Formula & Symmetry & System & measured & Theory & Remark & K0 [GPa] \\
\hline
Nb (niobium) & Im-3m & at 2 gigapascals & Nb (bcc, Im-3m) at ambient pressure: bulk modulus = 169 GPa & GFN1-xTB (tight binding) & - & 114 \\
MgCu2-type CaAl2 & - & - & bulk modulus = 47 GPa & PET-OMat-S (machine-learned potential) & - & 54 \\
Sr2AgCrO4 & P4/mmm & - & - & PET-OMat-S (machine-learned potential) & not the ground state & 97 \\
MgCd2HgS4 & Amm2 & - & - & PBE & - & 53 \\
B2 W0.5Mo0.5 & - & - & - & PBE & - & 284 \\
beta-silicon carbide & - & - & bulk modulus = 220 GPa (β) & PBE+D3 & - & 219 \\
LaSc2FeO6 & R3 & - & - & PET-OMat-S (machine-learned potential) & - & 145 \\
PbCdSeTe & R3m & - & - & PBEsol & - & 54 \\